With PBEsol+DMFT, we obtain for Co7 Ru2 Y3 (space group R-3m, no. 166) a largest lasting moment of a d shell in the paramagnet of 0.677 μB, a largest instantaneous moment of a d shell of 1.558 μB and a mass enhancement of the quasiparticles of 1.796.

With LDA, we obtain for NpCo2Si2 (space group I4/mmm) a density of states within about 0.4 eV of the Fermi level of 1.680 states/eV per atom and a largest spin moment on one atom of 3.009 μB.